First-principles data

compound  symmetry  case  functional  remark  result
hexagonal HfMn₂  P6₃/mmc  (101̄0) surface, d_slab = 8.4 Å  DFT (PBEsol)  -  mean NN distance 2.496 Å; slab thickness d between the centres of the outermost atoms 7.165 Å; smallest interatomic separation 2.292 Å
Sc2C3N6  R32  -  r2SCAN+rVV10  doubtful: it includes the strain energy of another functional's geometry  formation energy -0.89 eV atom⁻¹
rhombohedral MnO₈Pt₃  R3̄m  two-dimensional (2D) nanosheet, 1-layer-thick film  optB88-vdW  not the ground state  total magnetic moment per atom 0.25 Bohr magnetons per atom
rhombohedral Ni₄O₈Sr  R3̄m  -  HSE12s  -  maximum local spin moment 1.808 Bohr magnetons
tetragonal AgCd₂GaO₄  I4̄2m  (100) surface, d_slab = 7.7 Å  DFT-LDA  doubtful: it includes the strain energy of another functional's geometry  specific surface energy 1.26 J/m^2
BaTaNO2  Imma  -  DFT (r2SCAN)  -  photon energy at which the absorption coefficient reaches 10 μm⁻¹ 2.246 eV; reflectance R at λ = 589 nm 23.89 %; real part of the complex refractive index at 589 nm 2.850; k (589 nm) 0.394; real part of the complex refractive index at 193 nm 2.024; k (193 nm) 1.034
MgCd3O4  Cmmm  -  DFT (PBEsol)  -  G_H 55.67 GPa; E_Hill 148.2 GPa; VRH Poisson's ratio 0.331; polycrystalline P-wave velocity 5.499 km s⁻¹; transverse sound velocity v_t of the polycrystalline aggregate 2.763 km s⁻¹; θ_D from the mean sound velocity 401.7 K
Fe₄Ir  -  thin film exposing the (110) face, film thickness ~9 Å, {310}-oriented with respect to the parent cubic axes, Ru in place of the outermost Fe  PBEsol+DMFT  -  largest screened d-shell local moment in the paramagnetic phase 2.392 Bohr magnetons; largest instantaneous d-shell magnetic moment 2.697 Bohr magnetons